{"compound": "low-density amorphous InGaZnO₄ (5.24 g/cm³)", "system": "O vacancy holding one H (charge 0; as H on metal; the missing O was bonded to 2 In and 1 Ga; nearest metals Ga at 2.0 Å, In at 2.3 Å, In at 2.9 Å, Ga at 3.0 Å and In at 3.5 Å)", "method": "HSE06 on r2SCAN geometries", "remark": "not checked against measurements; a learned potential made the glass; it may ionize in a larger cell; this form is never the stable one in HSE06", "square root of the second central moment of the full EPR spectrum due to In, Ga and H hyperfine interactions [mT]": 521.6, "RMS field spread σ_B of the whole In, Ga and H EPR hyperfine pattern about its center of gravity (largest single-nucleus contribution excluded) [mT]": 41.7, "fractional spin participation ratio in a supercell of approximately 170 atoms": 0.030}
{"compound": "non-crystalline In–Ga–Zn oxide with [In]:[Ga]:[Zn] = 2:3:1", "system": "O vacancy holding one H (charge 0; as H on metal; the missing O was bonded to 3 In; nearest metals In at 2.0 Å, In at 2.1 Å, Ga at 2.4 Å, In at 2.6 Å and Ga at 3.1 Å)", "method": "HSE06 on r2SCAN geometries", "remark": "not checked against measurements; a learned potential made the glass; it may ionize in a larger cell; this form is never the stable one in HSE06", "square root of the second central moment of the full EPR spectrum due to In, Ga and H hyperfine interactions [mT]": 119.8, "RMS field spread σ_B of the whole In, Ga and H EPR hyperfine pattern about its center of gravity (largest single-nucleus contribution excluded) [mT]": 31.7, "fractional spin participation ratio in a supercell of approximately 170 atoms": 0.030}
{"compound": "non-crystalline In–Ga–Zn oxide with [In]:[Ga]:[Zn] = 1:1:2", "system": "O vacancy with one H 4.0 Å away (charge 0; as H on metal; the missing O was bonded to 2 In and 2 Zn; the metals nearest to the vacant site are Ga at 1.8 Å, In at 2.0 Å, Zn at 2.1 Å, Zn at 2.8 Å and Zn at 3.3 Å)", "method": "LAK on r2SCAN geometries", "remark": "not checked against measurements; a learned potential made the glass; this form is never the stable one in HSE06", "square root of the second central moment of the full EPR spectrum due to In, Ga and H hyperfine interactions [mT]": 67.5, "RMS field spread σ_B of the whole In, Ga and H EPR hyperfine pattern about its center of gravity (largest single-nucleus contribution excluded) [mT]": 33.2, "fractional spin participation ratio in a supercell of approximately 160 atoms": 0.066}
{"compound": "amorphous Ga2O3", "system": "O vacancy holding one H (charge 0; as H on metal; the missing O was bonded to 3 Ga; nearest metals Ga at 1.7 Å, Ga at 2.5 Å, Ga at 2.7 Å, Ga at 3.2 Å and Ga at 3.7 Å)", "method": "HSE06 on r2SCAN geometries", "remark": "not checked against measurements; a learned potential made the glass; this form is never the stable one in HSE06", "square root of the second central moment of the full EPR spectrum due to In, Ga and H hyperfine interactions [mT]": 197.9, "RMS field spread σ_B of the whole In, Ga and H EPR hyperfine pattern about its center of gravity (largest single-nucleus contribution excluded) [mT]": 4.3, "fractional spin participation ratio in a supercell of approximately 180 atoms": 0.015}